cubic UCr₂Al₂₀ (Fd3̄m, #227), (111) surface, U termination above 3 Al | r2SCAN | work function Φ: 3.83 eV